Crystal; Case; Theory; Remark; Result
HCOOH(ad) → CHOH(ad) + O(ad) on EtCp/Ir(111) (EtCp precoverage 1.9 × 10¹⁴ cm⁻²); A = 1.61 nm²; optB88-vdW//rev-vdW-DF2; "the same calculation in rev-vdW-DF2 missed its lab check on clean surfaces' barriers; any barrier to entering the layer is left out"; energy of the transition state relative to the gas-phase reactant 0.16 eV
reaction Ru(CH2CHCH2)2(cod)* → Ru(CH2CHCH2)(CH2CCH2)(cod)* + H* on Ru(0001) precovered with 7.5 O per nm²; 1.59 nm² cell, cod: 1,5-cyclooctadiene; RPBE//rev-vdW-DF2; any barrier to entering the layer is left out; energy of the transition state relative to the gas-phase reactant 1.54 eV
MoO2I2(ads) → MoOI2(ads) + O(ads) on Mo(321) at a Si precoverage of 5.4 nm⁻²; A = 1.11 nm²; r²SCAN+rVV10//rev-vdW-DF2; the same calculation in rev-vdW-DF2 missed its lab check on clean surfaces' barriers; "energy of the transition state relative to the gas-phase reactant -4.57 eV; energy of the transition state less that on the clean surface, both relative to the gas 3.06 eV"
the reaction CH3OH* → CH3O* + H* on Rh(111) precovered with 2.5 Me-amd per nm²; 1.57 nm² cell, Me-amd: N,N'-dimethylacetamidinate; optB88-vdW//rev-vdW-DF2; "the same calculation in rev-vdW-DF2 missed its lab check on clean surfaces' barriers; any barrier to entering the layer is left out"; energy of the transition state relative to the gas-phase reactant -0.04 eV